Calculated properties

| Formula | System | Theory | Remark | pre-modification mean ICOHP of the back bonds to C that survive, at surface Si that becomes bonded to 1 added O [eV] | Final-state average ICOHP of the unbroken back bonds to C of surface Si atoms having 1 added O neighbours [eV] |
|---|---|---|---|---|---|
| 4H-SiC(000-1) with one H on each top C atom, after adsorbing 2.0 O per nm² | 0.98 nm² cell | r2SCAN+rVV10 | a rebuilt layer, which a real surface needn't reach; from a provisional projection; on the hexagonally stacked one of this polytype's two terraces | -7.16 | -7.57 |